First-principles data

[PET-OMat-S (machine-learned potential)] CdHgS2 (space group No. 156), ε_biax = -1.2% in the (0001) plane: strain energy = 2.088 meV/atom, half-trace of the in-plane stress tensor (compression negative) = -1.054 GPa
[PET-OMat-S (machine-learned potential)] Al5P2AsSb2 (space group R3m), -2% biaxial strain in the (0001) plane: strain energy = 8.087 meV/atom, half-trace of the in-plane stress tensor (compression negative) = -2.663 GPa
[PET-MAD-S 1.6 (machine-learned potential)] Zr3C2 (space group No. 164), ε_biax = +1.5% in the (11-20) plane: strain energy = 5.721 meV/atom, half-trace of the in-plane stress tensor (compression negative) = 3.733 GPa
[PET-OMAD-S (machine-learned potential)] HgZn2Te3 (space group P3m1), +2.4% shear strain between [1-100] and [11-20]: strain energy = 1.054 meV/atom, shear stress τ = 0.470 GPa
[DFT-LDA] magnesium metasilicate post-perovskite (space group No. 63), under +2.25% shear between [010] and [100]: strain energy = 1.134 meV/atom, shear stress τ = 2.014 GPa
[DFT-LDA] Mg2Zn3Se4Te (space group R3m), -3.6% uniaxial strain along [1-100], other dimensions held: strain energy = 9.352 meV/atom, uniaxial tensile stress (negative in compression) = -3.474 GPa
[DFT (PBEsol)] Sc2ZnSnO6 (space group No. 146), under uniaxial strain of -2% in the [0001] direction: strain energy = 2.536 meV/atom, uniaxial tensile stress (negative in compression) = -3.490 GPa
[r2SCAN meta-GGA] GaAl2N3 (space group I4/mmm), +0.8% biaxial strain in the (001) plane: strain energy = 1.442 meV/atom, half-trace of the in-plane stress tensor (compression negative) = 3.487 GPa
[PET-OMat-S+D3(BJ) (machine-learned potential)] zinc silicon nitride (space group No. 160), ε_biax = -1.5% in the (10-10) plane: strain energy = 5.270 meV/atom, half-trace of the in-plane stress tensor (compression negative) = -5.409 GPa
[r2SCAN meta-GGA] chalcopyrite zinc tin diarsenide (space group No. 122), under uniaxial strain of -0.8% in the [001] direction: strain energy = 0.306 meV/atom, uniaxial tensile stress (negative in compression) = -0.496 GPa
[LDA+SOC] Al2AsSb (space group No. 156), ε_biax = -1% in the (0001) plane: strain energy = 2.320 meV/atom, half-trace of the in-plane stress tensor (compression negative) = -1.427 GPa
[DFT (PBEsol)] ilmenite-type magnesium metagermanate (space group No. 148), under uniaxial strain of -3% in the [0001] direction: strain energy = 7.318 meV/atom, uniaxial tensile stress (negative in compression) = -7.974 GPa
[GFN1-xTB (tight binding)] cubic indium monophosphide (space group No. 216), under +2.4% shear between [110] and [001]: strain energy = 1.595 meV/atom, shear stress τ = 0.807 GPa
[DFT (PBEsol)] Mg2CdZn2S5 (space group No. 119), ε_biax = +3% in the (001) plane: strain energy = 7.268 meV/atom, half-trace of the in-plane stress tensor (compression negative) = 1.750 GPa
[GFN1-xTB (tight binding)] δ′-Ti2N (space group I41/amd), -2% biaxial strain in the (100) plane: strain energy = 4.640 meV/atom, half-trace of the in-plane stress tensor (compression negative) = -3.598 GPa
[PET-OMat-S (machine-learned potential)] elemental barium (space group No. 229), ε_biax = -3% in the (001) plane: strain energy = 1.001 meV/atom, half-trace of the in-plane stress tensor (compression negative) = -0.409 GPa
[r2SCAN+SOC] InBiO2 (space group No. 194), ε_biax = -3.6% in the (11-20) plane (remark: doubtful): strain energy = 32.20 meV/atom
[HSE06 hybrid DFT] InAu2Sb (space group No. 166), under uniaxial strain of +2.4% in the [1-100] direction (remark: doubtful): strain energy = -0.705 meV/atom
[DFT-LDA] CsMg4PAs2 (space group No. 123), ε_biax = +2% in the (100) plane: strain energy = 4.451 meV/atom, half-trace of the in-plane stress tensor (compression negative) = 1.411 GPa
[r2SCAN meta-GGA] LiZrRhSn (space group No. 216), ε_biax = -0.75% in the (001) plane: strain energy = 1.460 meV/atom, half-trace of the in-plane stress tensor (compression negative) = -1.524 GPa
[Tersoff (force field)] 2H-carborundum (space group No. 186), +2.4% (11-20) biaxial strain, out-of-plane dimension fixed: strain energy = 20.50 meV/atom, half-trace of the in-plane stress tensor (compression negative) = 13.29 GPa
[r2SCAN meta-GGA] CaAg3Ga2 (space group No. 65), ε_biax = +2% in the (001) plane (remark: doubtful): strain energy = 6.109 meV/atom
[r2SCAN meta-GGA] RbCdClBr2 (space group No. 11), ε_biax = -1.5% in the (001) plane: strain energy = 1.044 meV/atom, half-trace of the in-plane stress tensor (compression negative) = -0.340 GPa
[PET-OMat-S (machine-learned potential)] Ba2BiTaO6 (space group No. 12), under uniaxial strain of +2% in the [001] direction: strain energy = 3.058 meV/atom, uniaxial tensile stress (negative in compression) = 3.035 GPa
[r2SCAN meta-GGA] chalcopyrite CuBS2, ε_biax = +3% in the (110) plane: strain energy = 19.57 meV/atom, half-trace of the in-plane stress tensor (compression negative) = 7.117 GPa
[DFT (PBEsol)] In2AlN3 (space group No. 119), ε_biax = +1.5% in the (001) plane: strain energy = 2.921 meV/atom, half-trace of the in-plane stress tensor (compression negative) = 2.387 GPa
[DFT (PBEsol)] PtS (space group P42/mmc), +0.75% shear strain between [001] and [100]: strain energy = 0.087 meV/atom, shear stress τ = 0.210 GPa
[PET-MAD-S 1.6 (machine-learned potential)] wurtzite ZnO (space group P63mc), +1.6% biaxial strain in the (10-10) plane, other dimensions held: strain energy = 5.948 meV/atom, half-trace of the in-plane stress tensor (compression negative) = 4.901 GPa
[EAM (force field)] TaPd2Ni (space group No. 123), ε_biax = -1.2% in the (001) plane (remark: doubtful: it relaxed to a cell whose proportions differ from the given one's by over 8%): strain energy = 4.221 meV/atom, half-trace of the in-plane stress tensor (compression negative) = -3.963 GPa
[r2SCAN meta-GGA] ferroelectric LiNbO3 (space group R3c), +2% biaxial strain in the (0001) plane, other dimensions held: strain energy = 6.614 meV/atom, half-trace of the in-plane stress tensor (compression negative) = 4.726 GPa
[r2SCAN meta-GGA] Ba4Pd4Te3Se (space group Imm2), +2% biaxial strain in the (010) plane: strain energy = 9.521 meV/atom, half-trace of the in-plane stress tensor (compression negative) = 2.580 GPa
[GFN1-xTB (tight binding)] Nb6Cr (space group No. 12), under uniaxial strain of +0.5% in the [100] direction: strain energy = 0.118 meV/atom, uniaxial tensile stress (negative in compression) = 0.438 GPa